Simulation summary

LDA gives ordered Sn0.5Si0.5O2 (C2) a conduction-band effective mass of 0.60 m₀.

LDA gives Tl2TeCl6 (Fm-3m) (-0.75% biaxial strain in the (001) plane) a conduction-band effective mass of 0.42 m₀.

optB88-vdW predicts that a sheet of Sn3S2Se4 (remark: doubtful) has a conduction-band effective mass of 0.35 m₀.

PBEsol predicts that ordered Ga1.5Al0.5O3 (Cm) has a conduction-band effective mass of 0.27 m₀.

Experimentally, unstrained InP (F-43m) has an electron mass of 0.077 m_e (at Γ). PBEsol predicts that zinc-blende InP (F-43m) (-1.2% biaxial strain in the (001) plane) has a conduction-band effective mass of 0.05 m₀.

Measurements on unstrained BaTiO3 (P4mm) find an electron mass of 6.5 m_e. PBE gives cubic BaTiO3 (Pm-3m) (+1% uniaxial strain along [001]) a conduction-band effective mass of 0.62 m₀.

LDA gives Ti2HfO6 (P-3m1) (in the unit cell of HfZr2O6) a conduction-band effective mass of 1.62 m₀.

PBE gives SnBi2CaO6 (R-3) a conduction-band effective mass of 0.59 m₀.

PBE predicts that LiSnH3 (P4mm) (remark: doubtful: it relaxed to a cell whose proportions differ from the given one's by over 8%) has a conduction-band effective mass of 0.30 m₀.

rev-vdW-DF2 gives AlB3N3As (Imm2) a conduction-band effective mass of 0.57 m₀.

GFN1-xTB (tight binding) predicts that Sn2SiGe7C10 (C2) (shear strain of +1.5% between the [100] and [001] directions) has a conduction-band effective mass of 0.52 m₀.

SCAN predicts that GaInScN3 (Imm2) has a conduction-band effective mass of 0.22 m₀.

PBEsol predicts that MgSrO2 (P4/mmm) has a conduction-band effective mass of 0.27 m₀.

LDA gives SnS2 (I-42d) (+1.2% shear strain between [001] and [110]) a conduction-band effective mass of 0.21 m₀.

PBEsol predicts that TiZrMg2O6 (R3) (remark: doubtful) has a conduction-band effective mass of 2.34 m₀.

PBEsol predicts that Ga3LuO6 (Cm) has a conduction-band effective mass of 0.26 m₀.

GLLB-SC gives ScGaAl2N4 (P-42m) (+0.75% shear strain between [001] and [100]) a conduction-band effective mass of 0.30 m₀.

PBEsol gives In2YN3 (C2/c) a conduction-band effective mass of 0.14 m₀.

r2SCAN gives Ge2Y2Te5 (P-3m1) a conduction-band effective mass of 0.70 m₀.

LDA gives VLiK2S4 (Fddd) (under biaxial strain of -1% in the (001) plane) a conduction-band effective mass of 1.37 m₀.

PBE predicts that Sc2ZnS2Se2 (Cmm2) has a conduction-band effective mass of 0.40 m₀.

PBE+D3(BJ) gives SiSe2 (Ibam) a conduction-band effective mass of 0.57 m₀.

PBE predicts that Mg4CBr4 (I4/mmm) has a conduction-band effective mass of 0.13 m₀.

PBEsol gives YSc2AlN4 (I4/mmm) (remark: doubtful: the gap is so narrow that the bands may be inverted) a conduction-band effective mass of 0.22 m₀.